When CdHgBeZnS4 (Cm) is calculated with LDA (remark: doubtful: it includes the strain energy of another functional's geometry), the alloy formation enthalpy from the P3m1 parent compounds CdHgZn2S4 and CdHgBe2S4 is -3.136 meV/atom.